Computed values

According to hybrid DFT (HSE06), BiHfZrO6 in Cmm2 has a calculated band gap of 1.33 eV.
According to DFT (r2SCAN), PdPtAg4 in Pmmm has a calculated band gap of 0.00 eV.
According to hybrid DFT (HSE06), Ca4ZrN4 in P-1 has a calculated band gap of 2.15 eV.
At the hybrid DFT (HSE06) level, NaGaCl2F2 in Cmcm shows a calculated band gap of 5.66 eV.